Computed values

compound & case & method & remark & result \\
\hline
gaseous Ta(SH) & name: (sulfanyl)tantalum & CCSD(T)//ωB97X-D3(BJ) & not checked against measurements; a ground state's spin is unsure & vertical ionization energy 7.24 eV; first adiabatic ionization energy 7.22 eV; E(neutral) − E(anion) with both at the neutral equilibrium geometry 0.98 eV; electron affinity (adiabatic) 1.07 eV \\
unsupported (111) nanosheet comprising 3 cationic layers of orthorhombic Pca21-Hf₀.₅Zr₀.₅O₂ & spontaneous polarization along c, Hf/Zr/Hf/Zr plane sequence, 4 H₂O/45 Å² adsorbed on each face, 1 H⁺/45 Å² shifted from the + face to the − face & r²SCAN+rVV10 & not checked against measurements & percentage change from bulk in the separation of cation layers 1 and 2 (labelled from the positively polarised face) 0.1 %; percentage change from bulk in the separation of cation layers 2 and 3 (labelled from the positively polarised face) -0.3 % \\